Computed values

We ran HSE03 on Hf3BN2 (space group Immm, #71) ((001) plane strained biaxially by -0.75%) and found that its volume is 12.2 Å³ per atom.
We ran r2SCAN on YNi3Mn2 (space group P6/mmm) and found that its volume is 14.8 Å³ per atom.